r2SCAN meta-GGA gives In3AlP2Sb2 [Amm2] (+2% uniaxial strain along [100]) an energy relative to the unstrained structure of 2.793 meV atom⁻¹ and a uniaxial tensile stress (negative in compression) of 1.557 GPa. PET-MAD-S 1.6 (machine-learned potential) gives famatinite (Cu₃SbS₄) (-0.8% uniaxial strain along [110]) an energy relative to the unstrained structure of 0.315 meV atom⁻¹ and a uniaxial tensile stress (negative in compression) of -0.646 GPa. GGA-PBEsol gives PdRhLaSbAs [P4/nmm] (-4.5% biaxial strain in the (001) plane, other dimensions held) an energy relative to the unstrained structure of 83.05 meV atom⁻¹ and an average in-plane stress (tensile positive) of -15.89 GPa. PET-OMat-S (machine-learned potential) predicts that Ni₂FeTe₄ [C2/m] (-0.5% biaxial strain in the (100) plane) has an energy relative to the unstrained structure of 0.400 meV atom⁻¹ and an average in-plane stress (tensile positive) of -0.648 GPa.